the isolated neutral Ne–Sc diatomic system (lowest unrestricted SCF solution located) was studied in scalar-relativistic Hartree-Fock (remark: unlike r2SCAN's), where its net number of unpaired electrons at 0.9 Å equals 3. Within scalar-relativistic r2SCAN, the isolated neutral C–Hg diatomic system (lowest unrestricted SCF solution located) is found to have a net number of unpaired electrons at 1.1 Å of 2, a net number of unpaired electrons at 1.2 Å of 2, a net number of unpaired electrons at 1.3 Å of 2, a net number of unpaired electrons at 1.4 Å of 2, a net number of unpaired electrons at 1.5 Å of 2 and a net number of unpaired electrons at 1.6 Å of 2. Within scalar-relativistic LDA, the isolated neutral V–Lu diatomic system (lowest unrestricted SCF solution located) (remark: unlike r2SCAN's) is found to have a net number of unpaired electrons at 1.3 Å of 2, a net number of unpaired electrons at 1.4 Å of 2, a net number of unpaired electrons at 1.5 Å of 2 and a net number of unpaired electrons at 1.6 Å of 2. Within scalar-relativistic ωB97M-V, the isolated neutral Nb–Ba diatomic system (lowest unrestricted SCF solution located) (remark: unlike r2SCAN's) is found to have a net number of unpaired electrons at 1.2 Å of 1, a net number of unpaired electrons at 1.8 Å of 1 and a net number of unpaired electrons at 2.2 Å of 1. an isolated pair of neutral Ca and Kr atoms (lowest electronic state found, spin-unrestricted) was studied in scalar-relativistic MP2 (remark: less sure, as one determinant describes the pair poorly; unlike r2SCAN's), where its net number of unpaired electrons at 1.1 Å equals 2. Within scalar-relativistic LDA, the isolated neutral K–Pb diatomic system (lowest unrestricted SCF solution located) (remark: unlike r2SCAN's) is found to have a net number of unpaired electrons at 0.5 Å of 1 and a net number of unpaired electrons at 0.6 Å of 3. Within scalar-relativistic Hartree-Fock, the isolated neutral Cr–Pd diatomic system (lowest unrestricted SCF solution located) (remark: unlike r2SCAN's) is found to have a net number of unpaired electrons at 0.6 Å of 4 and a net number of unpaired electrons at 1.1 Å of 4. Within scalar-relativistic PBE0, the isolated neutral Mo–Re diatomic system (lowest unrestricted SCF solution located) (remark: unlike r2SCAN's) is found to have a net number of unpaired electrons at 0.8 Å of 1. the isolated neutral C–Ti diatomic system (lowest unrestricted SCF solution located) was studied in scalar-relativistic ωB97M-V (remark: unlike r2SCAN's), where its net number of unpaired electrons at 0.125 Å equals 2, its net number of unpaired electrons at 0.15 Å equals 2, its net number of unpaired electrons at 0.2 Å equals 2, its net number of unpaired electrons at 0.25 Å equals 2, its net number of unpaired electrons at 0.3 Å equals 2 and its net number of unpaired electrons at 0.35 Å equals 2. Within scalar-relativistic CCSD(T), an isolated pair of neutral Ar and Zr atoms (lowest electronic state found, spin-unrestricted) (remark: unlike r2SCAN's) is found to have a net number of unpaired electrons at 1 Å of 0.00, a net number of unpaired electrons at 1.2 Å of 2, a net number of unpaired electrons at 1.3 Å of 2, a net number of unpaired electrons at 1.4 Å of 2, a net number of unpaired electrons at 1.5 Å of 2 and a net number of unpaired electrons at 2.2 Å of 2. the isolated neutral Mg–Ca diatomic system (lowest unrestricted SCF solution located) was studied in scalar-relativistic CCSD(T) (remark: unlike r2SCAN's), where its net number of unpaired electrons at 2.2 Å equals 2. Within scalar-relativistic r2SCAN, the isolated neutral N–O diatomic system (lowest unrestricted SCF solution located) is found to have a net number of unpaired electrons at 0.25 Å of 3, a net number of unpaired electrons at 0.3 Å of 3, a net number of unpaired electrons at 0.35 Å of 1, a net number of unpaired electrons at 0.4 Å of 1, a net number of unpaired electrons at 0.45 Å of 1 and a net number of unpaired electrons at 0.5 Å of 1. Within scalar-relativistic LDA, the isolated neutral Mg–Se diatomic system (lowest unrestricted SCF solution located) (remark: unlike r2SCAN's) is found to have a net number of unpaired electrons at 0.3 Å of 0.00. Within scalar-relativistic r2SCAN, an isolated pair of neutral N and Ge atoms (lowest electronic state found, spin-unrestricted) is found to have a net number of unpaired electrons at 1.5 Å of 1. Within scalar-relativistic r2SCAN, the isolated neutral Ca–W diatomic system (lowest unrestricted SCF solution located) is found to have a net number of unpaired electrons at 0.7 Å of 0.00, a net number of unpaired electrons at 0.8 Å of 0.00, a net number of unpaired electrons at 0.9 Å of 2, a net number of unpaired electrons at 1 Å of 2, a net number of unpaired electrons at 1.1 Å of 2 and a net number of unpaired electrons at 1.2 Å of 2. Within scalar-relativistic LDA, the isolated neutral Cu–La diatomic system (lowest unrestricted SCF solution located) (remark: unlike r2SCAN's) is found to have a net number of unpaired electrons at 0.3 Å of 2, a net number of unpaired electrons at 0.35 Å of 2 and a net number of unpaired electrons at 0.4 Å of 2.